At the r2SCAN+SOC level, AlLaSn in P6_3/mmc, No. 194 (remark: doubtful) shows a D(E) averaged from about 0.2 eV below to about 0.2 eV above E_F of 0.226 states/eV per atom.

According to HISS, sodium in Im-3m, No. 229 (-2.25% equibiaxial strain in (111), other strain components zero) has a D(E) averaged from about 0.2 eV below to about 0.2 eV above E_F of 0.406 states/eV per atom, a ⟨v_F⟩ of 12.14 10⁵ m/s, a strain energy E_s of 2.466 meV atom⁻¹ and a mean in-plane stress (negative in compression) of -0.479 GPa.

According to PBEsol, CaPtNiGa2 in I-4m2, No. 119 has a D(E) averaged from about 0.2 eV below to about 0.2 eV above E_F of 0.472 states/eV per atom, a G_VRH of 35.57 GPa, a polycrystalline Young's modulus (Hill) of 95.12 GPa, a C11 of 115.9 GPa, a C12 of 77.86 GPa and a C13 of 87.02 GPa.

According to HSE06, Ta6NiPt3 in Amm2, No. 38 has a D(E) averaged from about 0.2 eV below to about 0.2 eV above E_F of 0.602 states/eV per atom.

According to MS2, A15 Nb3Si (+3% isotropic strain within the (001) plane) has a D(E) averaged from about 0.2 eV below to about 0.2 eV above E_F of 1.234 states/eV per atom.

At the r2SCAN level, NiAuAl2 in P3m1 shows a D(E) averaged from about 0.2 eV below to about 0.2 eV above E_F of 0.403 states/eV per atom, a ⟨v_F⟩ of 6.256 10⁵ m/s, a free-carrier plasma energy averaged over all directions of 6.359 eV, an in-plane Drude plasma frequency of 6.150 eV, a ħω_p,c of 6.756 eV and a mean ρ_0 × λ over crystal directions of 10.03 10⁻¹⁶ Ω m².

According to LDA (VWN), IrNi2GaB in P4/mmm, No. 123 has a D(E) averaged from about 0.2 eV below to about 0.2 eV above E_F of 0.534 states/eV per atom.

At the r2SCAN level, CaLaIrCu in P3m1, No. 156 shows a D(E) averaged from about 0.2 eV below to about 0.2 eV above E_F of 0.535 states/eV per atom, a ⟨v_F⟩ of 4.533 10⁵ m/s, a free-carrier plasma energy averaged over all directions of 3.896 eV, an in-plane Drude plasma frequency of 2.534 eV, a ħω_p,c of 5.718 eV and a mean ρ_0 × λ over crystal directions of 18.50 10⁻¹⁶ Ω m².

According to LDA, WSnPtS6 in Cm, No. 8 (remark: doubtful) has a D(E) averaged from about 0.2 eV below to about 0.2 eV above E_F of 0.360 states/eV per atom.

At the vdW-DF2 level, WMo2 in Fmmm, No. 69 (at the lattice parameters of NbMo2) shows a D(E) averaged from about 0.2 eV below to about 0.2 eV above E_F of 0.663 states/eV per atom and a ⟨v_F⟩ of 6.396 10⁵ m/s.

At the r2SCAN level, LaNi2P2 in I4/mmm, No. 139 shows a D(E) averaged from about 0.2 eV below to about 0.2 eV above E_F of 0.398 states/eV per atom.

At the r2SCAN level, MgPdZn2 in I4/mmm shows a D(E) averaged from about 0.2 eV below to about 0.2 eV above E_F of 0.208 states/eV per atom, a ⟨v_F⟩ of 10.63 10⁵ m/s, a free-carrier plasma energy averaged over all directions of 6.784 eV, an in-plane Drude plasma frequency of 7.444 eV, a ħω_p,c of 5.218 eV and a mean ρ_0 × λ over crystal directions of 12.38 10⁻¹⁶ Ω m².

At the HSE06 level, Pt2Cd in P-3m1, No. 164 shows a D(E) averaged from about 0.2 eV below to about 0.2 eV above E_F of 0.417 states/eV per atom and a ⟨v_F⟩ of 7.607 10⁵ m/s.

According to r2SCAN+SOC, NbWRhCu in Pmm2, No. 25 has a D(E) averaged from about 0.2 eV below to about 0.2 eV above E_F of 0.615 states/eV per atom and a ⟨v_F⟩ of 4.341 10⁵ m/s.

According to optB88-vdW, TiTeH2 in R-3m has a D(E) averaged from about 0.2 eV below to about 0.2 eV above E_F of 0.201 states/eV per atom.

At the SCAN level, L12 TiIr3 in Pm-3m shows a D(E) averaged from about 0.2 eV below to about 0.2 eV above E_F of 0.586 states/eV per atom and a ⟨v_F⟩ of 5.292 10⁵ m/s.

At the MS2 level, RbIr2As2 in I4/mmm, No. 139 shows a D(E) averaged from about 0.2 eV below to about 0.2 eV above E_F of 0.272 states/eV per atom.

At the r2SCAN level, Pb2TiNbO6 in P4/mmm (+2% biaxial strain in the (001) plane) shows a D(E) averaged from about 0.2 eV below to about 0.2 eV above E_F of 0.259 states/eV per atom, a strain energy E_s of 11.13 meV atom⁻¹ and a mean in-plane stress (negative in compression) of 6.686 GPa.

At the TPSS level, molybdenum mononitride in P6_3/mmc, No. 194 (under an applied pressure of 4.5 GPa) shows a D(E) averaged from about 0.2 eV below to about 0.2 eV above E_F of 0.376 states/eV per atom.

According to r2SCAN-L, Sr2Pd in I4/mmm, No. 139 has a D(E) averaged from about 0.2 eV below to about 0.2 eV above E_F of 0.590 states/eV per atom and a ⟨v_F⟩ of 4.157 10⁵ m/s.

At the r2SCAN+SOC level, BaMg2AgAl in I4mm, No. 107 shows a D(E) averaged from about 0.2 eV below to about 0.2 eV above E_F of 0.633 states/eV per atom.

According to PBEsol, CoCuPd8 in Cmmm, No. 65 (under an applied pressure of 3 GPa) has a D(E) averaged from about 0.2 eV below to about 0.2 eV above E_F of 1.520 states/eV per atom, a spin polarisation in the vicinity of the Fermi level of -38.42 % and a largest local magnetic moment (spin contribution) of 2.118 μB.

According to r2SCAN, TiTaMoIr in F-43m, No. 216 has a D(E) averaged from about 0.2 eV below to about 0.2 eV above E_F of 0.249 states/eV per atom, a ⟨v_F⟩ of 4.768 10⁵ m/s, a free-carrier plasma energy averaged over all directions of 3.780 eV and a mean ρ_0 × λ over crystal directions of 21.23 10⁻¹⁶ Ω m².

According to WC, Sc2ZrIn in Pmm2, No. 25 has a D(E) averaged from about 0.2 eV below to about 0.2 eV above E_F of 0.962 states/eV per atom and a ⟨v_F⟩ of 2.269 10⁵ m/s.

At the BLYP level, hcp cadmium metal in P6_3/mmc, No. 194 (remark: doubtful) shows a D(E) averaged from about 0.2 eV below to about 0.2 eV above E_F of 0.363 states/eV per atom and a ⟨v_F⟩ of 11.12 10⁵ m/s.

At the LDA level, MnFeZn4 in P4/mmm shows a D(E) averaged from about 0.2 eV below to about 0.2 eV above E_F of 0.568 states/eV per atom, a spin polarisation in the vicinity of the Fermi level of -23.86 % and a largest local magnetic moment (spin contribution) of 2.770 μB.

According to LDA (VWN), Ti2Au3 in C2/m, No. 12 has a D(E) averaged from about 0.2 eV below to about 0.2 eV above E_F of 1.267 states/eV per atom, a spin polarisation in the vicinity of the Fermi level of 19.60 % and a largest local magnetic moment (spin contribution) of 0.259 μB.

According to LDA, HfTiSe2Te2 in P3m1, No. 156 (+2% equibiaxial strain in (0001), other strain components zero) has a D(E) averaged from about 0.2 eV below to about 0.2 eV above E_F of 0.360 states/eV per atom, a strain energy E_s of 7.026 meV atom⁻¹ and a mean in-plane stress (negative in compression) of 2.265 GPa.

At the r2SCAN level, MgNi2Ga in P4/mmm, No. 123 shows a D(E) averaged from about 0.2 eV below to about 0.2 eV above E_F of 0.564 states/eV per atom and a ⟨v_F⟩ of 4.587 10⁵ m/s.

At the GFN1-xTB (tight binding) level, TiO in P-62m (-0.8% biaxial strain in the (10-10) plane) shows a D(E) averaged from about 0.2 eV below to about 0.2 eV above E_F of 0.846 states/eV per atom, a strain energy E_s of 0.951 meV atom⁻¹ and a mean in-plane stress (negative in compression) of -2.339 GPa.

At the HSE06 level, Ba3ZnO in Pm-3m, No. 221 shows a D(E) averaged from about 0.2 eV below to about 0.2 eV above E_F of 0.797 states/eV per atom.

At the PBEsol level, ZrPtAl in P6_3/mmc, No. 194 shows a D(E) averaged from about 0.2 eV below to about 0.2 eV above E_F of 0.552 states/eV per atom, a G_VRH of 55.06 GPa, a polycrystalline Young's modulus (Hill) of 148.0 GPa, a C11 of 294.5 GPa, a C12 of 130.1 GPa and a C13 of 115.1 GPa.